When substitutional Cd on the In site (Cd_{In}) (site 1 of 2) in indium gallium arsenide In2Ga3As5 in Cm (1 in 6) is calculated with PBEsol, the a is 7.126 angstrom, the lattice parameter b is 4.124 angstrom, the unit-cell parameter c is 17.04 angstrom, the average nearest-neighbor distance at the 4-coordinate dopant site is 2.571 angstrom and the change in average atomic volume is -0.581 %.
We ran PBE on substitutional Al on the Zn site (Al_{Zn}) in GeN2Zn in P3m1 (11.1% Al) and found that its a is 3.230 angstrom, its unit-cell parameter c is 5.314 angstrom, its average nearest-neighbor distance at the 4-coordinate dopant site is 1.908 angstrom and its change in average atomic volume is 0.146 %.
We ran PBE on Cd2SeTe in R3m and found that its a is 4.533 angstrom, its unit-cell parameter c is 22.20 angstrom, its ρ is 5.439 g/cm^3, its nearest-neighbor distance averaged over all atoms is 2.730 angstrom and its mean interatomic distance between tellurium and its 4 nearest neighbouring atoms is 2.833 angstrom.
We ran PBEsol on substitutional Zn on the In site (Zn_{In}) in indium bromide InBr in Cmcm (1 in 12) and found that its a is 4.562 angstrom, its lattice parameter b is 12.00 angstrom, its unit-cell parameter c is 4.260 angstrom, its average nearest-neighbor distance at the 9-coordinate dopant site is 3.201 angstrom and its change in average atomic volume is -4.143 %.
When substitutional Sb on the Mn site (Sb_{Mn}) in manganese sulfide MnS in R-3m (1 in 14) is calculated with PBEsol, the a is 3.595 angstrom, the unit-cell parameter c is 8.778 angstrom, the average nearest-neighbor distance at the 6-coordinate dopant site is 2.661 angstrom and the change in average atomic volume is 2.175 %.
When substitutional Y on the Zr site (Y_{Zr}) (site 2 of 2) in hafnium zirconium oxide HfZr3O8 in I-42m (8.33% Y) is calculated with r2SCAN, the a is 5.104 angstrom, the unit-cell parameter c is 10.44 angstrom, the average nearest-neighbor distance at the 4-coordinate dopant site is 2.248 angstrom and the change in average atomic volume is 1.016 %.
When TaNbC2 in P4/mmm is calculated with LDA, the a is 3.134 angstrom and the unit-cell parameter c is 4.416 angstrom.
We ran PBE on BP in R-3m and found that its a is 3.221 angstrom and its unit-cell parameter c is 15.78 angstrom.
When the scandium indium nitride Sc4InN5 in I4/mmm is calculated with PBEsol, the a is 3.185 angstrom, the unit-cell parameter c is 22.66 angstrom, the ρ is 5.269 g/cm^3, the nearest-neighbor distance averaged over all atoms is 2.222 angstrom and the shortest interatomic distance is 2.197 angstrom.
When Sn3SiGe4 in P-43m is calculated with PBE, the a is 6.053 angstrom.
When substitutional Pb on the In site (Pb_{In}) (site 2 of 6) in AsIn2P in P1 (1 in 12) is calculated with PBE, the a is 4.313 angstrom, the lattice parameter b is 7.470 angstrom, the unit-cell parameter c is 11.40 angstrom, the average nearest-neighbor distance at the 4-coordinate dopant site is 2.753 angstrom and the change in average atomic volume is 1.893 %.
When the palladium nickel silicide PdNiSi4 in R-3m is calculated with PBEsol, the a is 3.941 angstrom and the unit-cell parameter c is 19.38 angstrom.